According to PBEsol, Pt substituting for Zr (6-fold site) in hexagonal ZrO [P-62m] (1 in 27) has a density of states within about 0.4 eV of the Fermi level of 0.227 states/eV per atom.

At the r2SCAN level, VMnCo4Ga2 [No. 166] shows a density of states within about 0.4 eV of the Fermi level of 0.466 states/eV per atom, a spin polarisation near the Fermi level of 41.90 % and a largest spin moment on one atom of 3.300 μB.

According to vdW-DF-C09, Vac_{Mo}^0 in V2Mo2Al3 [No. 166] (28-atom cell) has a density of states within about 0.4 eV of the Fermi level of 0.641 states/eV per atom.

At the v2-sregTM level, Ta2WMoS8 [No. 156] shows a density of states within about 0.4 eV of the Fermi level of 0.326 states/eV per atom.

According to r²SCAN+SOC, Hf2ZrAgN [No. 123] has a density of states within about 0.4 eV of the Fermi level of 0.495 states/eV per atom.

At the HSE06 level, Ca2Pd4Ga3Sn [No. 115] shows a density of states within about 0.4 eV of the Fermi level of 0.387 states/eV per atom.

According to SG4, Sc_{Zn}^0 in ScPdZn4 [No. 216] (24-atom cell) has a density of states within about 0.4 eV of the Fermi level of 0.646 states/eV per atom.

At the PBEsol level, a neutral S vacancy in CuIn2S2Se2 [C2] (35-atom cell) shows a density of states within about 0.4 eV of the Fermi level of 0.517 states/eV per atom.

At the r2SCAN level, Fe3CoRh4As8 [No. 8] shows a density of states within about 0.4 eV of the Fermi level of 0.362 states/eV per atom and an energy of mixing from CoRhAs2 and FeRhAs2 in the Pmn21 structure of -7.370 meV/atom.

According to PBEsol, Mg_{Rh}^0 in Mg3RhAg2 [No. 164] (48-atom cell) has a density of states within about 0.4 eV of the Fermi level of 0.334 states/eV per atom.

At the optPBE-vdW level, Ti_{Nb} in Nb6FeSn [No. 200] (1 in 24) shows a density of states within about 0.4 eV of the Fermi level of 1.031 states/eV per atom, a spin polarisation near the Fermi level of 12.16 %, a net spin moment of the cell of 1.509 μB and a largest spin moment on one atom of 0.987 μB.

At the SG4 level, Ta4W3Mo4 [No. 12] shows a density of states within about 0.4 eV of the Fermi level of 0.552 states/eV per atom.

According to r²SCAN+SOC, Sn_{i}^0 in Ca3Sn [No. 194] (24-atom cell) has a density of states within about 0.4 eV of the Fermi level of 0.326 states/eV per atom.

According to HISS, Cs substituting for Ba (site 1 of 2) in Ba3InSb2O9 [P-3m1] (11.1% Cs) has a density of states within about 0.4 eV of the Fermi level of 0.034 states/eV per atom.

At the HSE06 level, Ti5Ta2Nb [No. 42] shows a density of states within about 0.4 eV of the Fermi level of 0.891 states/eV per atom.

According to BEEF-vdW, C_{i}^0 in LaRh3Ga2 [No. 191] (36-atom cell) has a density of states within about 0.4 eV of the Fermi level of 0.465 states/eV per atom.

At the r2SCAN level, ScPtGaAl [Cmc21] shows a density of states within about 0.4 eV of the Fermi level of 0.371 states/eV per atom.

According to r2SCAN, V_{La}^0 (next to 4 S, 1 Se and 4 Te) in a sheet of La2SeSTe4 (32-atom cell) has a density of states within about 0.4 eV of the Fermi level of 0.341 states/eV per atom.

According to HSE12, Y2Au2Zn3 [No. 12] has a density of states within about 0.4 eV of the Fermi level of 0.401 states/eV per atom.

According to HSE03, V_{In}^0 (next to 4 Ca and 8 In) in Ca2AgIn5 [No. 139] (32-atom cell) has a density of states within about 0.4 eV of the Fermi level of 0.442 states/eV per atom.

At the r2SCAN level, Zn6InGa8 [No. 148] shows a density of states within about 0.4 eV of the Fermi level of 0.311 states/eV per atom.

At the HSE06 level, HfZr3Co4 [Pmmm] shows a density of states within about 0.4 eV of the Fermi level of 0.877 states/eV per atom.

At the vdW-DF2 level, Ag_{In} in YCo2In [No. 51] (1 in 8) shows a density of states within about 0.4 eV of the Fermi level of 1.199 states/eV per atom, a spin polarisation near the Fermi level of -46.92 % and a largest spin moment on one atom of 1.422 μB.

According to HSE06, VNi [P4/nmm] has a density of states within about 0.4 eV of the Fermi level of 0.560 states/eV per atom.

At the HSE12 level, Sc2FeSi2 [C2/m] shows a density of states within about 0.4 eV of the Fermi level of 0.334 states/eV per atom.

At the r²SCAN+SOC level, Ca2Zn3GaGe4 [No. 21] shows a density of states within about 0.4 eV of the Fermi level of 0.198 states/eV per atom.

At the HSEsol level, Cr_{Si} (site 1 of 2) in diplatinum silicide [No. 157] (1 in 9) shows a density of states within about 0.4 eV of the Fermi level of 0.205 states/eV per atom, a spin polarisation near the Fermi level of 10.76 %, a net spin moment of the cell of 3.141 μB and a largest spin moment on one atom of 3.045 μB.

According to HSE06, In_{Mg} in CaMg2Au2 [No. 139] (1 in 10) has a density of states within about 0.4 eV of the Fermi level of 0.376 states/eV per atom.

According to OFR2, P_{S} (site 2 of 3) in MgHf4S8 [No. 12] (1 in 16) has a density of states within about 0.4 eV of the Fermi level of 0.323 states/eV per atom.

At the PBEsol level, a neutral Au vacancy in K2AuBr4 [P4/mmm] (28-atom cell) shows a density of states within about 0.4 eV of the Fermi level of 0.230 states/eV per atom.

According to rVV10, UCu2As2 [No. 164] has a density of states within about 0.4 eV of the Fermi level of 0.735 states/eV per atom, a spin polarisation near the Fermi level of 88.06 % and a largest spin moment on one atom of 1.859 μB.

According to r²SCAN+rVV10, Ti_{Ni}^0 in TiNi2Cu [No. 123] (32-atom cell) has a density of states within about 0.4 eV of the Fermi level of 0.519 states/eV per atom, a spin polarisation near the Fermi level of 12.35 %, a net spin moment of the cell of 3.321 μB and a largest spin moment on one atom of 1.038 μB.